Computed values

* La-Pd-Cu compound La3PdCu3 (space group Cmcm), (010)-oriented surface: r2SCAN (remark: on (010), C next to La, H to Cu and La) energy barrier for dissociating gaseous CH4 on the surface (r²SCAN) 0.643 eV, r2SCAN activation energy for dissociation of adsorbed CH4 0.78 eV, r2SCAN transition-state energy for CH4 dissociation 0.64 eV, E_FS(CH4 dissociation, adjacent fragments, r²SCAN) -0.33 eV
* CuGeAsS(010) (space group Pca2_1): r2SCAN (remark: on (010), C next to Cu, H to Cu and S) energy barrier for dissociating gaseous CH4 on the surface (r²SCAN) 2.185 eV, r2SCAN activation energy for dissociation of adsorbed CH4 2.27 eV, r2SCAN transition-state energy for CH4 dissociation 2.18 eV